First-principles data

crystal; symmetry; method; ΔHf [eV atom⁻¹]
Cu2B2SeS3; C2; r²SCAN; -0.37
Sm3HoO6; R-3; r²SCAN; -3.78
NpBr6Cl; C2/m; r²SCAN+rVV10; -0.99
K2ZrSi3O9·H2O; P212121; r²SCAN; -2.73
Zr3Mn2Ga; P4/mmm; r²SCAN; -0.21
Pd2RuSe2; Ibam; r²SCAN; -0.27
Rb2TlMnCl6; P-1; r²SCAN+U+rVV10; -1.69
Y3Pd2Pt; P21/m; r²SCAN; -1.07
SrSnBi; Cm; r²SCAN+rVV10; -0.62
SrY2PtO5; P4/mbm; r²SCAN; -2.93
AuRhSnSe3; Cmcm; r²SCAN; -0.35
Rb2MgZnBi2; Ibam; r²SCAN+rVV10; -0.47
Ru2FeGa; P4/mmm; r²SCAN; -0.18
Sr6Sn2ON; Fm-3m; r²SCAN+rVV10; -1.30
MgAg2Au6; C2/m; r²SCAN; -0.15
La2IrSi2; C2/m; r²SCAN; -0.94
Ca2RhGa; P21/m; r²SCAN; -0.55
C19H14N2O4; P-1; r²SCAN+rVV10; -0.18
Li2PbSiS4; I-42m; r²SCAN; -1.09
Ca2Au2Al; C2/c; r²SCAN; -0.74
Sc2Mg2Zn; I4/mmm; r²SCAN; -0.18
C26H34I2N6Ni; P-1; r²SCAN+rVV10; -0.04
BaPtCuBi2; P21/m; r²SCAN+rVV10; -0.56
K3TlTe2; Ibam; r²SCAN+rVV10; -0.96